DFT results

gas-phase dissociation n-Si4H10 → Si2H5 + Si2H5, parent molecule: tetrasilane by CCSD(T)//ωB97X-D3(BJ) (remark: not checked against measurements) => bond dissociation energy D_0 3.15 eV
the gas-phase dissociation SnHCl3 → SnCl3 + H by CCSD(T)//ωB97X-D3(BJ) (remark: not checked against measurements) => bond dissociation energy D_0 2.99 eV
the gas-phase dissociation RhCl2Br → RhClBr + Cl by B2GP-PLYP-D3(BJ)//ωB97X-D3(BJ) (remark: not checked against measurements; a ground state's spin is unsure) => bond dissociation energy D_0 2.38 eV
the gas-phase dissociation TeO → Te + O by B2GP-PLYP-D3(BJ)//ωB97X-D3(BJ) (remark: not checked against measurements) => bond dissociation energy D_0 3.72 eV
RhCl2 + Cl channel of gas-phase RhCl3 dissociation by B2GP-PLYP-D3(BJ)//ωB97X-D3(BJ) (remark: not checked against measurements; a ground state's spin is unsure) => bond dissociation energy D_0 2.24 eV
SiBrI2 + Cl channel of gas-phase SiClBrI2 dissociation by CCSD(T)//ωB97X-D3(BJ) (remark: not checked against measurements) => bond dissociation energy D_0 4.34 eV
gas-phase dissociation AlH3(NMe3) → AlH2(NMe3) + H by CCSD(T)//ωB97X-D3(BJ) (remark: not checked against measurements) => bond dissociation energy D_0 3.76 eV
gas-phase dissociation As2 → As + As, parent molecule: diarsenic by r2SCAN-D4//ωB97X-D3(BJ) (remark: not checked against measurements) => bond dissociation energy D_0 3.85 eV
loss of NH2 from AlH2(NH2) to give AlH2 in the gas phase by r2SCAN-D4//ωB97X-D3(BJ) (remark: not checked against measurements) => bond dissociation energy D_0 4.41 eV
gas-phase dissociation HfCl3(dmp) → HfCl3 + dmp, dmp: 3-dimethylaminopropyl by B2GP-PLYP-D3(BJ)//ωB97X-D3(BJ) (remark: not checked against measurements) => bond dissociation energy D_0 4.29 eV
RuH2 + F channel of gas-phase RuH2F dissociation by r2SCAN-D4//ωB97X-D3(BJ) (remark: not checked against measurements; a species has a lower, rearranged form) => bond dissociation energy D_0 4.35 eV
WH2Cl + Cl channel of gas-phase WH2Cl2 dissociation by B2GP-PLYP-D3(BJ)//ωB97X-D3(BJ) (remark: not checked against measurements) => bond dissociation energy D_0 4.52 eV